First-principles data

## orthorhombic CePS in Pnma
r2SCAN results
volume: 22.3 Å³/atom